Calculated properties

* tetragonal Nb5S4 (No. 87): r2SCAN meta-GGA lattice parameter a 9.664 Å, lattice constant c 3.333 Å, mass per unit volume 6.324 g cm⁻³, average nearest-neighbor distance ⟨dNN⟩ 2.517 Å, smallest interatomic separation 2.494 Å
* rhombohedral Zr4Ti2NbN7 (No. 166), Sc on the Zr site (Sc_Zr) (site 2 of 2), with 8.33% scandium: r2SCAN meta-GGA lattice parameter a 3.156 Å, lattice constant c 54.02 Å, average bond length at the dopant site (6 nearest neighbors) 2.238 Å, relative change in volume per atom -0.392 %